Calculations on a (110)-oriented film of GaSnBi (roughly 12 Å in thickness, outermost Ga sites occupied by In) with PBEsol yield a mean distance to the nearest neighbour of 3.065 Å, a height between the outermost atoms of 10.10 Å and a distance from a replaced site to the nearest atom of the rest of the film of 3.185 Å. With PBEsol, we obtain for Ti<sub>6</sub>Ru<sub>5</sub>Ir(0 0 1) [Immm] (film thickness 12.9 Å) a surface energy of 2.8 J/m². With ωB97X, we obtain for BaPdSeS [P21/m] (remark: doubtful: it includes the strain energy of another functional's geometry) an energy of mixing from BaPdS2 and BaPdSe2 in the Cmcm structure of 4.936 meV/atom. With SG4, we obtain for Ga-site Al in CuGaGe [F-43m] (1/8 substitution) a density of states within about 0.4 eV of the Fermi level of 0.334 states/eV per atom. With vdW-DF-cx, we obtain for Cd<sub>11</sub>InHg<sub>4</sub>Zn<sub>8</sub>S<sub>24</sub> [P3m1] (remark: doubtful: the moment doesn't fit the electron count, so bands are partly filled on this k-mesh) a calculated widest gap near the Fermi level of 0.595 eV and a calculated gap between filled and empty levels of 0.000 eV. Calculations on Sc<sub>3</sub>PdAg<sub>3</sub>O<sub>8</sub> [C2/m] with r²SCAN+D3(BJ) yield a calculated widest gap near the Fermi level of 1.252 eV and a calculated gap between filled and empty levels of 1.252 eV. With HSE06@PBE, we obtain for a nanosheet of SnGeSeTe [Pm] (layer count 1) (remark: doubtful) an electron affinity of 3.2 eV. With BEEF-vdW, we obtain for Pd-site Ni in ZrPdIn<sub>5</sub> [P4/mmm] (1/4 substitution) a substitution energy of 0.7 eV. With r2SCAN, we obtain for Ag<sub>5</sub>Cu<sub>2</sub> [I4/mmm] a lattice constant a of 2.880 Å, a lattice constant c of 26.38 Å, a density of 10.11 g/cm³, a mean distance to the nearest neighbour of 2.702 Å and a shortest distance between two atoms of 2.452 Å. With PET-OMat-S (machine-learned potential), we obtain for NbRuN [P4/nmm] a volume of 12 Å³ per atom. Calculations on Mo3IrPtAl3 [R3] with r2SCAN yield a density of states within about 0.4 eV of the Fermi level of 0.770 states/eV per atom. Calculations on ordered In<sub>0.5</sub>Al<sub>0.5</sub>Se(0 1 0) [P-1] (film thickness 20.2 Å) with LDA (remark: doubtful: it includes the strain energy of another functional's geometry) yield a surface energy of 0.2 J/m². With HSE06, we obtain for Cr2TiHf2N5 [R-3m] a largest spin moment on one atom of 2.579 μB. With LDA, we obtain for Ru-site In in RuN<sub>2</sub> [Pnnm] (1/8 substitution) a density of states within about 0.4 eV of the Fermi level of 0.409 states/eV per atom. With r²SCAN+SOC, we obtain for Mg-site Au (next to 4 Ag and 4 Mg) in Mg<sub>2</sub>LaAg [F-43m] (1/16 substitution) a density of states within about 0.4 eV of the Fermi level of 0.568 states/eV per atom. Calculations on Sr<sub>2</sub>HfTe<sub>4</sub>(0 1 0) [Pbam] (film thickness 6.6 Å) with r2SCAN yield a calculated smallest direct gap of 0.966 eV. With r2SCAN, we obtain for the (100) surface of Ba2O [P4/nmm] (7.6 Å film) a mean distance to the nearest neighbour of 2.493 Å, a distance between the film's outermost nuclei of 5.307 Å and a shortest distance between two atoms of 2.373 Å. With r2SCAN, we obtain for a neutral Al monovacancy (next to 1 Ag, 6 Al and 4 Ni) in Ni<sub>2</sub>AgCuAl<sub>6</sub> [P3m1] (40-site supercell) a density of states within about 0.4 eV of the Fermi level of 0.209 states/eV per atom. With LDA, we obtain for Mg<sub>5</sub>Rh<sub>4</sub>Ga<sub>2</sub>(0 0 1) [P-1] (film thickness 7.5 Å) a density of states within about 0.2 eV of the Fermi level of 0.429 states/eV per atom. With r2SCAN, we obtain for the (010) surface of CoTiRhSe4 [Cm] (8.7 Å film) a mean distance to the nearest neighbour of 2.425 Å, a distance between the film's outermost nuclei of 7.896 Å and a shortest distance between two atoms of 2.387 Å. With r2SCAN, we obtain for CoNi<sub>2</sub>Cu(11-20) [R-3m] (film thickness 6.2 Å) a surface energy of 2.3 J/m². Calculations on a nanosheet of CoTeI [Pmmn] (3 layers thick) with r²SCAN+rVV10 yield a calculated band gap of 0.0 eV. Calculations on L12 UIr<sub>3</sub>(1 1 1) (film thickness 11.6 Å) with MVS yield a density of states within about 0.2 eV of the Fermi level of 1.098 states/eV per atom. With r2SCAN, we obtain for a neutral Ag vacancy in Mo7Ag [P4/mmm] (32-atom cell, Mo-rich) a defect formation energy of 3.4 eV. Calculations on Cd<sub>6</sub>Se<sub>4</sub>TeS [C222] with Stillinger-Weber (force field) yield a transverse speed of sound in a polycrystal of 2.308 km/s and an elastic Debye temperature of 251.0 K. Calculations on Ta<sub>3</sub>V<sub>2</sub>Pd [Cmmm] with MACE-MPA-0 (machine-learned potential) yield a shear modulus (Hill average) of 59.05 GPa, a Young's modulus (Hill average) of 160.3 GPa, a highest zone-centre vibration of the computed cell of 188.2 cm⁻¹, an energy of mixing from V5Pd and Ta5Pd in the Cmmm structure of -6.025 meV/atom, a Poisson's ratio (Hill average) of 0.357 and a longitudinal speed of sound in a polycrystal of 4.533 km/s. With WC, we obtain for a neutral H interstitial defect in V<sub>3</sub>Co<sub>13</sub> [Amm2] (32-site supercell) (remark: doubtful: the average over energy may be far from the value at the Fermi level itself, and can even change the other way) a spin polarisation near the Fermi level of -24.44 %. Calculations on InRhBr<sub>6</sub> [C2] with r²SCAN+rVV10 yield a calculated smallest direct gap of 2.006 eV. With SCAN+rVV10, we obtain for a neutral S antisite on the Se site (site 3 of 4) in a sheet of Sn<sub>3</sub>GeS<sub>4</sub>Se<sub>4</sub> (36-site supercell) an electron affinity of 5.5 eV. With r2SCAN, we obtain for the (11-20) surface of Ti3TaGa2C2 [P3m1] (4.6 Å film) a work function of 3.8 eV. Calculations on O-site F (site 1 of 3) in La<sub>2</sub>Si<sub>2</sub>O<sub>7</sub> [C2/m] (1/21 substitution) with HSE06 yield a calculated widest gap near the Fermi level of 5.121 eV, a calculated gap between filled and empty levels of 0.718 eV, a net spin moment of the cell of 1 μB and a largest spin moment on one atom of 0.106 μB. With LDA, we obtain for TaW<sub>3</sub>Se<sub>8</sub> [Pmm2] (remark: doubtful: it includes the strain energy of another functional's geometry) an energy of formation of -0.7 eV per atom.